Calculated properties

HSEsol gives trigonal Cd3Mg3SSe5 (P3m1) a calculated VBM–CBM gap of 1.93 eV.